Relaxed structures from a DFT study of these cases:
- an S vacancy with added F near the interface of amorphous SiO2 on monolayer MoS2
- an S vacancy near the interface of amorphous SiO2 on monolayer MoS2

They can include metastable forms and reference structures, such as a clean host or a free molecule. Learned potentials proposed many of the starting structures, and made any amorphous part.

A periodic cell (FH8Mo16O86S31Si41, charge -2, net moment 1 μB), relaxed in r2SCAN+rVV10:
183
Lattice="12.6898 0 0 0 10.9897 0 0 0 22.2049" pbc="T T T"
S 4.023 0.068 1.291
S 2.417 2.865 1.345
S 5.673 2.874 1.28
S 4.006 5.609 1.331
S 7.215 0.114 1.365
S 10.385 0.127 1.411
S 0.841 0.175 1.426
S 8.815 2.882 1.376
S 11.992 2.857 1.437
S 0.829 5.628 1.374
S 7.217 5.624 1.379
S 10.398 5.625 1.422
S 5.616 8.342 1.361
S 2.429 8.359 1.41
S 8.802 8.375 1.399
S 11.947 8.383 1.423
Mo 4.069 1.941 2.738
Mo 7.2 1.963 2.899
Mo 2.426 4.682 2.862
Mo 5.612 4.677 2.881
Mo 8.791 4.708 2.947
Mo 4.024 7.424 2.915
Mo 7.204 7.45 2.934
Mo 2.451 10.214 2.926
Mo 5.6 10.189 2.89
Mo 8.779 10.198 2.949
Mo 0.901 1.997 3.016
Mo 10.361 1.96 2.959
Mo 11.965 4.704 2.975
Mo 0.844 7.446 2.955
Mo 10.373 7.46 2.971
Mo 11.963 10.21 2.979
S 4.009 0.227 4.415
S 5.522 2.857 4.419
S 0.893 0.132 4.529
S 7.162 0.135 4.464
S 10.358 0.126 4.505
S 8.751 2.875 4.499
S 11.943 2.874 4.522
S 4.008 5.537 4.455
S 0.892 5.58 4.505
S 7.168 5.603 4.47
S 10.37 5.622 4.521
S 2.457 8.366 4.481
S 5.593 8.36 4.463
S 8.764 8.369 4.509
S 11.967 8.365 4.533
F 1.983 2.83 4.579
H 10.973 0.992 6.445
H 4.968 9.19 6.434
H 11.027 6.362 6.747
O 4.654 9.716 7.185
O 11.06 1.192 7.387
O 10.908 3.883 7.71
O 10.968 6.533 7.701
H 10.222 8.231 7.731
O 9.674 9.033 7.775
O 0.607 2.678 7.933
Si 11.664 2.499 8.068
O 7.194 9.839 8.065
Si 5.627 10.067 8.402
Si 10.778 5.209 8.628
Si 8.413 9.032 8.761
O 5.304 0.596 8.872
O 3.097 2.1 8.917
Si 1.531 2.293 9.213
O 7.967 7.526 9.17
O 9.304 5.254 9.312
O 5.486 3.107 9.524
Si 4.547 1.805 9.591
O 6.58 5.375 9.56
O 11.41 2.237 9.682
O 11.953 5.152 9.748
O 5.331 9.102 9.672
O 0.929 0.878 9.806
Si 8.006 6.079 9.838
O 8.737 9.762 10.176
O 1.285 3.446 10.355
Si 5.512 4.478 10.367
O 4.031 5.108 10.364
Si 12.139 1.033 10.478
O 1.614 6.03 10.483
O 11.198 10.71 10.462
Si 0.534 4.842 10.685
O 3.608 7.614 10.921
Si 4.506 8.917 11.019
Si 3.075 6.135 11.148
Si 9.696 10.659 11.071
O 9.097 1.189 11.166
O 4.374 1.578 11.194
O 3.489 10.148 11.288
O 8.077 6.051 11.463
O 12.437 1.417 12.034
O 5.854 4.324 11.96
O 10.528 5.974 12.012
Si 3.741 0.482 12.187
O 9.133 3.635 12.207
O 0.129 4.932 12.277
O 5.564 8.81 12.253
Si 8.604 2.112 12.402
Si 9.125 5.26 12.387
O 6.978 2.096 12.461
O 0.76 10.015 12.565
O 9.744 10.067 12.594
O 2.356 1.085 12.749
O 3.006 5.838 12.754
O 12.536 7.56 12.777
Si 0.823 0.613 12.928
Si 11.868 6.092 12.903
Si 6.06 3.245 13.14
O 4.761 0.033 13.373
Si 0.686 8.716 13.519
Si 5.818 9.794 13.516
O 7.319 10.356 13.552
O 9.092 1.326 13.757
O 4.662 2.74 13.802
O 2.19 8.146 13.789
Si 8.876 10.692 13.823
O 8.859 5.562 13.943
Si 2.743 6.653 14.128
O 6.909 3.815 14.412
O 0.4 0.828 14.464
O 11.411 5.949 14.454
O 4.153 6.743 14.936
O 5.599 8.966 14.872
O 0.024 9.235 14.924
O 1.603 5.962 15.073
Si 9.912 6.006 15.081
O 9.355 10.067 15.216
Si 4.081 2.799 15.323
O 2.84 3.802 15.362
O 9.354 7.449 15.546
Si 0.258 10.691 15.618
O 3.586 1.347 15.819
Si 4.861 7.896 15.825
Si 6.799 3.604 16.019
Si 1.834 4.773 16.159
O 5.228 3.369 16.32
O 9.946 4.941 16.291
Si 9.241 8.873 16.3
O 7.631 2.293 16.514
O 1.634 10.653 16.453
O 11.764 0.201 16.555
O 0.533 3.899 16.619
O 3.719 8.678 16.66
O 7.408 4.861 16.849
O 5.957 7.33 16.891
Si 2.676 0.761 17.024
O 7.846 9.082 17.114
O 10.509 8.914 17.275
Si 8.902 4.88 17.527
O 2.478 5.377 17.524
O 9.626 1.056 17.723
O 1.881 1.951 17.761
Si 11.191 0.773 17.948
Si 8.406 2.078 17.932
Si 0.64 2.975 17.981
Si 6.676 8.333 17.98
Si 3.855 9.361 18.132
O 3.607 10.959 18.067
O 11.989 2.139 18.309
O 9.052 3.513 18.372
O 9.235 6.166 18.408
O 5.422 9.194 18.572
O 12.658 8.4 18.66
Si 11.161 9.016 18.751
O 7.319 1.531 18.986
O 2.715 8.68 19.04
Si 2.112 5.19 19.117
O 11.314 10.611 19.086
O 1.014 3.976 19.19
O 7.425 7.738 19.28
Si 1.283 8.126 19.597
O 1.429 6.52 19.71
Si 8.903 7.15 19.656
O 10.108 8.254 19.727
H 7.516 1.462 19.923
O 3.49 4.836 19.87
H 3.543 4.912 20.83
O 8.875 6.317 21.01
O 0.91 8.863 20.968
H 8.11 6.209 21.593
H 1.505 8.795 21.734

A periodic cell (FH8Mo16O86S31Si41, charge -3), relaxed in r2SCAN+rVV10:
183
Lattice="12.6898 0 0 0 10.9897 0 0 0 22.2049" pbc="T T T"
S 2.54 3.05 1.117
S 4.103 0.256 1.186
S 5.766 3.099 1.176
S 7.288 0.315 1.277
S 10.451 0.327 1.345
S 8.891 3.097 1.302
S 7.271 5.835 1.331
S 5.679 8.53 1.291
S 2.489 8.567 1.349
S 8.868 8.556 1.335
S 0.885 0.439 1.381
S 12.064 3.062 1.376
S 0.946 5.804 1.382
S 3.958 5.763 1.362
S 10.476 5.824 1.371
S 12.018 8.567 1.352
Mo 4.143 2.155 2.593
Mo 7.274 2.171 2.814
Mo 5.664 4.871 2.812
Mo 2.522 10.441 2.833
Mo 5.672 10.395 2.805
Mo 10.408 2.155 2.89
Mo 1.091 2.354 2.908
Mo 2.399 4.638 2.91
Mo 8.852 4.908 2.891
Mo 12.032 4.906 2.932
Mo 0.914 7.686 2.915
Mo 4.088 7.66 2.87
Mo 7.262 7.656 2.879
Mo 10.448 7.659 2.919
Mo 8.841 10.396 2.871
Mo 12.01 10.384 2.91
S 4.074 0.464 4.302
S 5.577 3.045 4.318
S 7.226 0.342 4.382
S 10.42 0.328 4.427
S 0.969 0.427 4.411
S 8.811 3.074 4.435
S 4.025 5.729 4.382
S 7.214 5.801 4.41
S 2.525 8.62 4.421
S 5.663 8.585 4.407
S 8.829 8.574 4.444
S 12.011 3.06 4.476
S 0.923 5.837 4.49
S 10.435 5.819 4.472
S 12.031 8.576 4.496
F 2.091 3.302 4.577
H 4.984 9.451 6.253
H 10.931 0.973 6.42
H 10.942 6.31 6.703
O 4.655 9.909 7.047
O 11.043 1.155 7.371
O 10.879 3.839 7.742
O 10.896 6.488 7.665
H 10.123 8.162 7.695
O 9.596 8.971 7.809
O 0.588 2.63 7.938
Si 11.642 2.453 8.062
O 7.109 9.775 8.158
Si 5.527 10.022 8.368
Si 10.753 5.185 8.62
Si 8.348 8.967 8.802
O 5.259 0.492 9.031
O 3.081 2.056 8.95
Si 1.51 2.255 9.216
O 7.885 7.468 9.221
O 9.292 5.228 9.346
O 5.025 8.925 9.467
O 5.466 3.019 9.619
O 6.561 5.276 9.608
Si 4.5 1.736 9.673
O 11.399 2.186 9.687
O 11.953 5.168 9.725
O 0.92 0.84 9.825
Si 7.971 6.016 9.866
O 8.716 9.691 10.213
O 1.264 3.426 10.343
Si 5.499 4.399 10.442
Si 12.124 0.984 10.484
O 4.021 5.041 10.45
O 1.624 6.009 10.524
O 11.177 10.662 10.467
Si 0.521 4.826 10.668
Si 4.479 8.868 10.959
Si 9.68 10.601 11.085
O 9.068 1.126 11.191
O 3.668 7.519 11.183
O 4.281 1.536 11.276
Si 3.063 6.052 11.25
O 3.453 10.078 11.299
O 8.031 5.997 11.494
O 12.423 1.341 12.05
O 5.846 4.248 12.039
O 10.481 5.897 12.019
O 5.728 8.944 12.007
Si 3.696 0.387 12.238
O 9.083 3.572 12.226
O 0.094 4.878 12.258
Si 8.579 2.043 12.431
Si 9.076 5.196 12.406
O 6.953 2.008 12.515
O 0.714 9.919 12.612
O 9.747 10.014 12.611
O 2.318 0.96 12.847
O 2.905 5.683 12.836
O 12.463 7.491 12.809
Si 11.821 6.011 12.904
Si 0.77 0.518 12.972
Si 6.043 3.155 13.211
Si 5.862 9.725 13.421
O 4.742 10.909 13.399
Si 0.628 8.622 13.571
O 7.333 10.327 13.615
O 9.107 1.274 13.782
O 2.114 8.016 13.849
O 4.643 2.658 13.874
Si 8.899 10.638 13.853
O 8.811 5.504 13.96
Si 2.665 6.524 14.2
O 0.301 0.739 14.495
O 6.903 3.7 14.487
O 11.378 5.829 14.453
O 5.627 8.7 14.634
O 4.085 6.609 14.985
O 12.659 9.15 14.974
Si 9.885 5.915 15.092
O 1.539 5.852 15.172
O 9.4 9.994 15.229
Si 4.057 2.717 15.396
O 2.809 3.71 15.438
O 9.376 7.373 15.559
Si 4.878 7.802 15.739
Si 0.205 10.611 15.663
O 3.568 1.263 15.888
Si 6.782 3.501 16.098
Si 1.799 4.666 16.256
O 9.91 4.824 16.275
Si 9.243 8.799 16.311
O 5.207 3.287 16.388
O 3.811 8.728 16.522
O 1.603 10.581 16.461
O 11.736 0.12 16.63
O 7.604 2.191 16.61
O 0.499 3.788 16.71
O 5.959 7.253 16.827
O 7.394 4.764 16.913
Si 2.642 0.669 17.077
O 7.815 9.021 17.06
O 10.47 8.837 17.331
Si 8.908 4.788 17.548
O 2.453 5.26 17.616
O 9.598 0.952 17.814
O 1.849 1.846 17.832
Si 6.671 8.242 17.939
Si 11.165 0.669 18.035
Si 8.399 1.999 18.026
Si 0.61 2.869 18.077
Si 3.857 9.255 18.066
O 3.559 10.844 18.114
O 11.961 2.032 18.401
O 9.08 3.434 18.404
O 9.281 6.098 18.371
O 5.411 9.083 18.541
O 12.632 8.278 18.672
Si 11.142 8.904 18.805
O 2.707 8.456 18.851
O 7.321 1.5 19.107
Si 2.086 5.084 19.217
O 7.438 7.645 19.219
O 11.304 10.494 19.153
O 0.986 3.869 19.28
Si 8.893 7.028 19.648
Si 1.296 8.024 19.567
O 1.391 6.424 19.772
O 10.089 8.139 19.775
O 3.46 4.736 19.965
H 7.497 1.485 20.052
H 3.498 4.721 20.933
O 8.784 6.062 20.893
O 1.044 8.898 20.874
H 8.22 6.152 21.685
H 1.609 8.829 21.669

A periodic cell (FH8Mo16O86S31Si41, charge -4, net moment 1 μB), relaxed in r2SCAN+rVV10:
183
Lattice="12.6898 0 0 0 10.9897 0 0 0 22.2049" pbc="T T T"
S 4.066 0.912 1.134
S 0.907 0.992 1.086
S 7.224 0.975 1.197
S 2.45 3.745 1.222
S 5.685 3.747 1.159
S 8.831 3.716 1.244
S 5.614 9.17 1.247
S 10.405 0.928 1.296
S 12.02 3.715 1.279
S 3.984 6.447 1.254
S 0.852 6.484 1.278
S 7.188 6.46 1.29
S 10.388 6.452 1.282
S 2.427 9.208 1.269
S 8.776 9.184 1.281
S 11.911 9.268 1.314
Mo 4.086 2.758 2.602
Mo 8.713 0.039 2.811
Mo 2.431 0.125 2.755
Mo 5.628 0.061 2.753
Mo 12.178 0.185 2.82
Mo 0.972 2.667 2.774
Mo 7.22 2.802 2.764
Mo 10.386 2.801 2.804
Mo 5.59 5.526 2.794
Mo 8.797 5.532 2.833
Mo 2.405 5.568 2.839
Mo 11.972 5.582 2.84
Mo 10.325 8.243 2.849
Mo 0.829 8.317 2.825
Mo 4.015 8.267 2.807
Mo 7.186 8.276 2.838
S 10.407 0.936 4.309
S 4.018 1.055 4.284
S 5.526 3.672 4.287
S 12.042 3.676 4.322
F 2.065 4.036 4.251
S 5.581 9.235 4.333
S 2.439 9.257 4.329
S 7.166 0.996 4.353
S 8.789 3.69 4.37
S 4.017 6.431 4.383
S 7.17 6.426 4.378
S 10.371 6.431 4.425
S 0.847 6.516 4.39
S 8.766 9.208 4.391
S 11.933 9.279 4.356
S 1.006 1.019 4.502
H 4.706 9.605 6.181
H 10.939 1.149 6.306
H 9.103 8.712 6.515
O 4.39 9.79 7.093
O 11.131 1.176 7.276
O 9.276 8.403 7.437
H 10.569 7.061 7.622
O 11.011 3.822 7.831
O 0.679 2.547 8.042
O 6.908 9.42 8.039
Si 11.722 2.398 8.092
O 11.188 6.533 8.153
Si 5.36 9.775 8.339
Si 8.209 8.666 8.609
Si 10.87 5.111 8.794
O 3.146 1.856 9.03
O 5.281 0.218 9.118
Si 1.575 2.071 9.296
O 7.833 7.26 9.329
O 9.344 5.062 9.41
O 4.853 8.653 9.415
O 11.44 2.008 9.696
O 5.55 2.74 9.746
O 6.622 5.008 9.722
O 0.955 0.641 9.835
Si 4.548 1.482 9.754
O 8.824 9.554 9.817
O 12.02 4.896 9.938
Si 8.012 5.801 9.949
O 11.197 10.47 10.415
Si 12.15 0.783 10.47
O 1.354 3.175 10.498
Si 5.579 4.122 10.566
O 4.096 4.753 10.592
O 1.711 5.761 10.669
Si 0.61 4.574 10.832
Si 9.654 10.366 10.893
Si 4.479 8.625 10.957
O 9.008 0.871 11.082
O 4.305 1.251 11.349
O 3.803 7.235 11.333
O 3.421 9.794 11.349
Si 3.153 5.784 11.386
O 8.098 5.777 11.579
O 5.809 8.826 11.889
O 12.427 1.074 12.058
O 10.539 5.559 12.132
O 9.074 3.277 12.214
O 5.941 3.971 12.163
Si 3.69 0.1 12.285
Si 8.591 1.738 12.385
O 0.197 4.623 12.427
O 9.596 9.66 12.374
Si 9.106 4.894 12.462
O 6.973 1.692 12.576
O 0.691 9.644 12.665
O 2.312 0.686 12.873
Si 0.764 0.252 12.99
O 2.977 5.423 12.969
Si 11.858 5.711 13.042
O 12.433 7.221 12.959
Si 6.09 2.839 13.311
Si 5.883 9.458 13.383
O 4.729 10.607 13.45
O 9.204 0.913 13.669
Si 0.625 8.37 13.659
O 7.334 10.061 13.678
Si 8.93 10.286 13.725
O 4.66 2.373 13.937
O 2.115 7.761 13.92
O 8.827 5.139 14.024
Si 2.672 6.278 14.31
O 0.321 0.505 14.515
O 5.637 8.31 14.479
O 6.948 3.308 14.614
O 11.39 5.487 14.575
O 9.529 9.586 15.04
O 4.059 6.363 15.145
O 12.677 8.934 15.054
Si 9.881 5.554 15.174
O 1.528 5.618 15.266
Si 4.034 2.453 15.444
O 2.821 3.49 15.462
O 9.378 7.019 15.622
Si 4.934 7.587 15.735
Si 0.167 10.418 15.712
O 3.478 1.02 15.923
Si 6.766 3.16 16.227
Si 9.33 8.511 16.246
Si 1.811 4.411 16.325
O 9.87 4.454 16.349
O 5.178 2.978 16.465
O 3.951 8.64 16.468
O 1.508 10.4 16.607
O 11.635 10.966 16.576
O 7.554 1.862 16.808
O 0.506 3.532 16.751
O 6.042 7.081 16.813
O 7.36 4.449 17.01
O 7.912 8.839 16.981
Si 2.603 0.462 17.171
O 10.573 8.585 17.249
Si 8.88 4.481 17.636
O 2.48 4.961 17.692
Si 6.776 8.083 17.903
O 9.576 0.67 17.978
O 1.867 1.659 17.951
Si 3.957 9.073 18.047
Si 11.162 0.433 18.057
Si 0.59 2.653 18.147
Si 8.371 1.709 18.223
O 3.57 10.639 18.162
O 11.947 1.798 18.428
O 9.275 5.822 18.383
O 9.049 3.16 18.539
O 5.521 8.938 18.501
O 0.07 7.995 18.571
Si 11.277 8.633 18.719
O 2.835 8.18 18.776
O 11.442 10.213 19.087
O 7.559 7.494 19.17
O 7.332 1.217 19.334
O 0.895 3.69 19.334
Si 2.087 4.819 19.297
Si 1.412 7.806 19.519
Si 8.984 6.827 19.633
O 10.232 7.878 19.695
O 1.497 6.221 19.812
O 3.403 4.349 20.073
H 7.491 1.241 20.287
O 1.125 8.77 20.742
O 8.809 5.965 20.937
H 3.353 4.22 21.038
H 1.638 8.856 21.578
H 9.348 6.102 21.75

A periodic cell (FH8Mo16O86S31Si41, charge -2, net moment 1 μB), relaxed in r2SCAN+rVV10:
183
Lattice="12.6898 0 0 0 10.9897 0 0 0 22.2049" pbc="T T T"
S 5.488 2.667 1.442
S 3.855 10.824 1.449
S 2.246 2.664 1.527
S 8.631 2.663 1.514
S 3.8 5.372 1.538
S 7.019 5.394 1.535
S 5.425 8.105 1.535
S 0.658 10.882 1.531
S 7.031 10.884 1.521
S 11.819 2.662 1.564
S 0.684 5.408 1.568
S 10.203 5.407 1.555
S 2.26 8.119 1.568
S 8.607 8.145 1.56
S 11.768 8.156 1.571
S 10.208 10.897 1.552
Mo 3.897 1.697 2.898
Mo 7.028 1.747 3.047
Mo 0.738 1.668 3.088
Mo 10.188 1.748 3.084
Mo 2.232 4.482 3.136
Mo 5.421 4.456 3.063
Mo 8.606 4.48 3.091
Mo 11.78 4.525 3.116
Mo 0.667 7.242 3.122
Mo 3.84 7.19 3.106
Mo 7.016 7.216 3.098
Mo 10.183 7.232 3.12
Mo 2.272 9.976 3.077
Mo 5.424 9.964 3.054
Mo 8.604 9.982 3.095
Mo 11.792 9.99 3.123
S 5.344 2.614 4.577
S 11.821 2.641 4.607
S 8.589 2.651 4.644
F 1.861 2.967 4.563
S 6.997 5.373 4.636
S 5.419 8.144 4.634
S 6.994 10.91 4.614
S 10.186 10.913 4.645
S 3.825 10.982 4.58
S 3.853 5.341 4.671
S 0.663 5.432 4.681
S 10.173 5.399 4.666
S 2.276 8.156 4.654
S 8.584 8.151 4.659
S 11.771 8.158 4.68
S 0.735 10.894 4.695
H 10.988 1.051 6.507
H 4.879 8.979 6.645
H 11.546 6.601 6.877
O 11.051 1.271 7.445
O 4.617 9.396 7.479
H 10.236 8.258 7.636
O 10.986 3.99 7.692
O 11.065 6.662 7.713
O 9.698 9.067 7.679
O 0.646 2.75 7.897
O 7.224 9.884 7.986
Si 11.704 2.59 8.061
Si 5.686 10.098 8.44
O 5.306 0.675 8.631
Si 10.874 5.318 8.606
Si 8.457 9.098 8.685
O 3.144 2.204 8.83
Si 1.588 2.39 9.17
O 7.999 7.611 9.159
O 9.399 5.383 9.275
O 5.568 3.133 9.445
Si 4.599 1.847 9.458
O 6.673 5.415 9.498
O 11.478 2.36 9.685
O 12.046 5.245 9.728
O 0.994 0.985 9.792
Si 8.075 6.157 9.806
O 5.604 9.43 9.919
O 8.818 9.869 10.066
O 1.375 3.552 10.31
Si 5.587 4.511 10.273
O 4.093 5.116 10.267
O 1.715 6.14 10.442
O 11.271 10.814 10.436
Si 12.203 1.143 10.463
Si 0.634 4.949 10.656
O 3.838 7.641 10.692
O 4.436 1.527 11.045
Si 3.209 6.216 11.036
Si 9.753 10.744 10.999
O 9.154 1.273 11.108
Si 4.61 8.974 11.076
O 8.146 6.11 11.433
O 3.487 10.112 11.35
O 5.92 4.378 11.867
O 12.499 1.528 12.02
O 10.603 6.019 11.994
Si 3.792 0.517 12.117
O 9.188 3.698 12.185
O 0.236 5.04 12.251
O 7.034 2.155 12.412
Si 8.658 2.174 12.354
Si 9.191 5.323 12.366
O 5.517 8.771 12.415
O 0.792 10.115 12.514
O 9.76 10.122 12.511
O 2.427 1.172 12.675
O 3.178 5.993 12.658
O 12.577 7.649 12.745
Si 0.895 0.709 12.886
Si 11.94 6.169 12.884
Si 6.119 3.32 13.061
O 4.843 0.143 13.303
Si 0.745 8.808 13.458
Si 5.835 9.874 13.563
O 7.362 10.368 13.559
O 9.135 1.37 13.702
O 4.716 2.816 13.707
O 2.262 8.256 13.694
Si 8.924 10.736 13.764
O 8.936 5.626 13.926
Si 2.842 6.775 14.033
O 6.946 3.93 14.326
O 0.509 0.913 14.435
O 11.481 6.02 14.437
O 1.682 6.051 14.933
O 4.215 6.885 14.902
O 0.109 9.312 14.88
O 5.552 9.191 14.99
Si 9.981 6.076 15.07
O 9.462 10.124 15.143
Si 4.13 2.883 15.223
O 2.875 3.867 15.227
O 9.415 7.518 15.53
Si 0.35 10.764 15.574
O 3.652 1.433 15.744
Si 6.836 3.712 15.931
Si 4.873 8.011 15.858
Si 1.889 4.859 16.021
O 5.261 3.48 16.225
O 10.004 5.036 16.303
Si 9.323 8.96 16.253
O 7.652 2.381 16.399
O 1.729 10.716 16.408
O 11.857 0.267 16.509
O 0.581 3.999 16.49
O 7.451 4.952 16.778
O 3.708 8.685 16.755
O 6.011 7.444 16.88
Si 2.743 0.861 16.953
O 7.915 9.206 17.043
O 10.586 8.995 17.237
O 2.552 5.455 17.379
O 9.678 1.155 17.545
Si 8.922 4.945 17.511
O 1.918 2.051 17.658
Si 8.427 2.126 17.817
Si 11.23 0.885 17.856
Si 0.678 3.085 17.859
Si 6.753 8.466 17.931
O 3.697 0.101 18.005
O 12.022 2.262 18.195
Si 3.91 9.489 18.155
O 9.03 3.553 18.318
O 9.237 6.188 18.459
O 5.512 9.367 18.519
O 0.058 8.589 18.667
Si 11.225 9.148 18.718
H 6.763 0.904 18.759
O 7.441 1.555 18.951
Si 2.184 5.286 18.97
O 11.319 10.752 19.027
O 1.058 4.1 19.057
O 2.784 8.908 19.149
O 7.515 7.898 19.226
O 1.544 6.638 19.549
Si 8.964 7.262 19.641
Si 1.355 8.242 19.606
O 3.557 4.896 19.716
O 10.182 8.358 19.68
H 3.599 4.886 20.678
O 8.857 6.469 21.017
O 0.926 8.794 21.043
H 1.467 8.626 21.833
H 8.831 6.949 21.859

A periodic cell (FH8Mo16O86S31Si41, net moment 1 μB), relaxed in r2SCAN+rVV10:
183
Lattice="12.6898 0 0 0 10.9897 0 0 0 22.2049" pbc="T T T"
S 0.764 5.544 1.443
S 4.016 5.533 1.446
S 0.782 0.021 1.515
S 3.991 0.022 1.51
S 7.151 0.006 1.54
S 10.314 0.001 1.538
S 5.556 2.718 1.526
S 8.737 2.733 1.543
S 11.917 2.719 1.521
S 2.388 2.767 1.502
S 7.155 5.482 1.526
S 10.319 5.489 1.525
S 2.4 8.258 1.532
S 5.58 8.261 1.514
S 8.739 8.257 1.532
S 11.883 8.257 1.521
Mo 2.386 4.661 2.928
Mo 0.829 1.829 3.066
Mo 3.954 1.828 3.063
Mo 7.141 1.83 3.103
Mo 10.332 1.827 3.1
Mo 5.546 4.567 3.061
Mo 8.741 4.57 3.086
Mo 11.925 4.575 3.054
Mo 0.79 7.334 3.056
Mo 3.993 7.327 3.053
Mo 7.155 7.325 3.073
Mo 10.319 7.325 3.083
Mo 2.39 10.102 3.064
Mo 5.559 10.082 3.087
Mo 8.73 10.072 3.098
Mo 11.905 10.075 3.09
F 2.393 2.484 4.375
S 0.811 0.019 4.633
S 3.962 0.026 4.624
S 5.514 2.753 4.632
S 11.96 2.765 4.612
S 0.843 5.463 4.589
S 3.931 5.458 4.584
S 7.136 5.484 4.625
S 10.339 5.482 4.626
S 2.393 8.25 4.607
S 5.564 8.227 4.618
S 8.73 8.229 4.645
S 11.912 8.232 4.64
S 10.315 10.979 4.642
S 8.741 2.746 4.655
S 7.139 10.989 4.658
H 4.861 8.799 6.835
O 11.177 1.359 7.128
H 11.823 6.694 7.229
O 4.631 9.587 7.338
H 10.801 0.555 7.501
O 10.994 3.961 7.674
H 10.259 8.361 7.716
O 11.044 6.642 7.794
O 9.723 9.172 7.764
O 0.656 2.74 7.933
O 7.216 9.867 8.012
Si 11.716 2.564 8.053
Si 5.673 10.101 8.458
Si 10.846 5.257 8.644
O 5.313 0.662 8.727
Si 8.439 9.089 8.744
O 3.12 2.141 8.882
O 8.045 7.562 9.101
Si 1.566 2.333 9.225
O 9.347 5.3 9.24
O 5.524 3.146 9.447
Si 4.584 1.845 9.529
O 6.629 5.424 9.49
O 11.403 2.242 9.631
O 0.935 0.914 9.777
O 12.002 5.124 9.768
Si 8.054 6.118 9.794
O 5.533 9.278 9.841
O 8.742 9.818 10.153
Si 5.55 4.522 10.285
O 4.065 5.144 10.259
O 1.325 3.462 10.385
O 1.652 6.059 10.448
O 11.203 10.745 10.422
Si 12.151 1.066 10.466
Si 0.589 4.868 10.717
O 3.679 7.66 10.712
O 9.125 1.233 11.143
O 4.432 1.57 11.119
Si 3.14 6.198 11.05
Si 4.538 8.953 11.053
Si 9.707 10.699 11.065
O 3.487 10.162 11.283
O 8.134 6.084 11.413
O 5.88 4.374 11.874
O 12.441 1.472 12.01
O 10.576 5.988 12.002
Si 3.763 0.52 12.143
O 9.158 3.669 12.186
O 0.191 4.987 12.303
O 6.991 2.145 12.413
Si 8.616 2.151 12.38
Si 9.162 5.293 12.369
O 5.462 8.755 12.376
O 0.759 10.08 12.515
O 9.749 10.1 12.576
O 2.375 1.154 12.667
O 3.132 5.959 12.664
O 12.553 7.61 12.755
Si 0.85 0.673 12.892
Si 11.901 6.139 12.915
Si 6.069 3.304 13.065
O 4.777 0.091 13.338
Si 0.712 8.777 13.467
O 7.313 10.345 13.518
Si 5.793 9.828 13.551
O 9.073 1.35 13.734
O 4.667 2.789 13.707
O 2.233 8.233 13.698
Si 8.862 10.716 13.801
O 8.882 5.6 13.92
Si 2.79 6.743 14.039
O 6.887 3.909 14.337
O 0.462 0.882 14.437
O 11.418 6.013 14.462
O 1.605 6.022 14.908
O 4.151 6.837 14.926
O 0.073 9.282 14.885
O 5.56 9.102 14.966
Si 9.911 6.055 15.076
Si 4.068 2.855 15.219
O 2.826 3.854 15.224
O 9.348 10.105 15.197
O 9.322 7.488 15.537
Si 0.282 10.738 15.58
O 3.567 1.407 15.726
Si 6.775 3.678 15.939
Si 4.829 7.972 15.856
Si 1.808 4.831 15.995
O 5.201 3.427 16.239
O 9.93 5.012 16.31
Si 9.243 8.916 16.281
O 7.612 2.359 16.407
O 11.755 0.226 16.485
O 0.512 3.953 16.466
O 1.633 10.716 16.461
O 3.674 8.706 16.723
O 7.372 4.922 16.799
O 5.932 7.402 16.918
Si 2.679 0.852 16.958
O 7.86 9.147 17.12
O 10.525 8.933 17.246
O 2.447 5.451 17.357
Si 8.851 4.923 17.514
O 9.608 1.12 17.598
O 1.897 2.064 17.683
Si 8.368 2.11 17.833
Si 0.615 3.057 17.844
Si 11.168 0.838 17.852
O 3.65 0.099 18.005
Si 6.673 8.414 17.973
Si 3.859 9.485 18.135
O 11.98 2.205 18.189
O 8.962 3.54 18.343
O 9.158 6.169 18.468
O 5.446 9.34 18.549
O 12.673 8.51 18.698
Si 11.16 9.095 18.721
H 6.778 0.819 18.779
Si 2.11 5.259 18.95
O 7.347 1.571 18.962
O 0.971 4.087 19.043
O 11.275 10.698 19.023
O 2.722 8.898 19.119
O 7.408 7.825 19.287
H 3.947 4.111 19.514
O 1.544 6.613 19.59
Si 1.315 8.211 19.591
Si 8.89 7.239 19.653
O 10.112 8.319 19.702
O 3.447 4.886 19.779
O 0.924 8.783 21.046
O 8.86 6.56 21.111
H 8.078 6.074 21.389
H 1.581 8.708 21.75
